Calculated properties

[ωB97M-V/C-PCM//B3LYP-D4] OH⁻-induced splitting of the Si–N bond of the water-solvated silicon nitride cluster Si(NH2)3-NHSiH3, 1 M etchant, 3 more waters treated explicitly, associative channel (remark: this method missed its lab check; the change with temperature is unreliable; ωB97M-V's Si-N barriers are far below those from measured etch rates): log10(k_Eyring/s⁻¹) per bond at 80 °C with 1 mol/L etchant = -0.4
[LC-ωPBE-D3(BJ)/SMD//B3LYP-D4] the aqueous oxidation of the Si-Si bond of SiH2(OH)-SiH2CH3 (a cluster model of carbon-doped silicon) by HO2⁻, 3 further explicit waters, etchant at 1 mol/L, multistep oxidation (remark: this method missed its lab check; the change with temperature is unreliable): log10(k_Eyring/s⁻¹) per bond at 80 °C with 1 mol/L etchant = 3.7
[ωB97M-V/C-PCM//B3LYP-D4] the aqueous cleavage of the Si-O bond of Si(OH)F2-OH by H3PO4, 3 further explicit waters, etchant at 1 mol/L, associative path (remark: this method missed its lab check; the change with temperature is unreliable): log10(k_Eyring/s⁻¹) per bond at 80 °C with 1 mol/L etchant = 6.6, log10(k_Eyring/s⁻¹) per bond at 160 °C with 1 mol/L etchant = 5.9
[PBE0-D3(BJ)/SMD//B3LYP-D4] Si–N bond cleavage in Si(CH3)2(NH2)-NHSiH3 (a cluster model of SiCN) by F⁻ in aqueous solution, 1 M etchant, 3 more waters treated explicitly, associative channel (remark: this method missed its lab check; the change with temperature is unreliable; ωB97M-V's Si-N barriers are far below those from measured etch rates): log10(k_Eyring/s⁻¹) per bond at 80 °C with 1 mol/L etchant = -2.9
[LC-ωPBE-D3(BJ)/SMD//B3LYP-D4] cleavage of the Ge-H bond in GeH(GeH3)2-H (Ge cluster model) by aqueous OH⁻, extra explicit H2O: 6, etchant: 1 mol/L, pathway: direct, no adduct (remark: this method missed its lab check; the change with temperature is unreliable; ωB97M-V's barriers for Ge and SiGe are far above those from measured etch rates): log10(k_Eyring/s⁻¹) per bond at 80 °C with 1 mol/L etchant = -6.7
[ωB97M-V/C-PCM//B3LYP-D4] the aqueous cleavage of the Si-O bond of Si(OH)F2-OSiH3 (a cluster model of SiO2) by water, 3 further explicit waters, in pure water, associative path (remark: this method missed its lab check; the change with temperature is unreliable): per-bond log10 TST rate (rate in s⁻¹) in water alone at T = 80 °C = 4.9, per-bond log10 TST rate (rate in s⁻¹) in water alone at T = 160 °C = 4.8
[LC-ωPBE-D3(BJ)/SMD//B3LYP-D4] cleavage of the Si-N bond in Si(NH2)3-N(SiH3)2 (Si3N4 cluster model) by aqueous HF in the presence of acetic acid, with 3 extra water molecules treated explicitly, 1 mol L⁻¹ preassembled etchant, via an associative pathway (remark: this method missed its lab check; the change with temperature is unreliable; probably overstates the barrier, as another protonated group would leave first; another path, with a much lower barrier, may be taken instead; ωB97M-V's Si-N barriers are far below those from measured etch rates): log10 of the per-bond transition state theory rate in s⁻¹ at 80 °C with 1 M preformed etchant complex = -0.3
[PBE0-D3(BJ)/SMD//B3LYP-D4] the aqueous oxidation of the Si-Si bond of SiH2(SiH3)-SiH3 (a cluster model of silicon) by H2O2 with F⁻, 3 further explicit waters, etchant at 1 mol/L, its parts already together, multistep oxidation (remark: this method missed its lab check; the change with temperature is unreliable): log10 of the per-bond transition state theory rate in s⁻¹ at 80 °C with 1 M preformed etchant complex = -2.1
[ωB97M-V/C-PCM//B3LYP-D4] the aqueous cleavage of the Si-N bond of Si(NH2)(OH)2-NHSiH3 (a cluster model of silicon nitride) by acid hydrolysis with H3O⁺, 3 further explicit waters, etchant at 1 mol/L, associative path (remark: this method missed its lab check; the change with temperature is unreliable; ωB97M-V's Si-N barriers are far below those from measured etch rates): log10(k_Eyring/s⁻¹) per bond at 80 °C with 1 mol/L etchant = 8.3, log10(k_Eyring/s⁻¹) per bond at 160 °C with 1 mol/L etchant = 8.3